| Compound | Space group | System | Functional | Result |
|---|---|---|---|---|
| Ta8CuAu3 | Pmmm | compare: mixture | PBEsol against the same mixture relaxed again | E(compound) − E(competing-phase mixture) in PBEsol 28 meV per atom |
| CsIn4Sb5 | Pm | - | r²SCAN+rVV10 | volume 38 Å³ per atom |
| SrSnSi5N8 | Pmn21 | - | DFT-HSE06 | formation enthalpy -1.0 eV per atom |
| YScOSe2 | Pnma | - | DFT-r2SCAN | bulk modulus B 78 GPa |
| CaIr2As2 | P3221 | - | DFT-HSE06 | calculated direct band gap 0.67 eV; calculated band gap in the presence of spin-orbit coupling 0.53 eV |
| Ag2WS4 | I-42m | - | HSE06+D3 | calculated direct band gap 2.53 eV; calculated band gap in the presence of spin-orbit coupling 1.93 eV; volumetric mass density 5.47 g cm⁻³; energy above the lowest-energy combination of other phases 195 meV per atom |
| Mg4SnGe11Se24 | P2 | - | DFT-HSE06 | calculated bandgap energy 1.6 eV |
| AgGaO2 | Pna21 | - | DFT-r2SCAN | shear modulus G 16 GPa; Young's modulus 45 GPa |